| Crystal | Symmetry | System | Theory | Frequency of the lowest Γ-point optical mode (negative values denote imaginary frequencies) [1/cm] |
|---|---|---|---|---|
| YSc$_4$GaN$_6$ | P4mm | - | MACE-MPA-0 (machine-learned potential) | -197.5 |
| 3R-MoS2 | R3m | at 6 GPa | GFN1-xTB (tight binding) | 255.2 |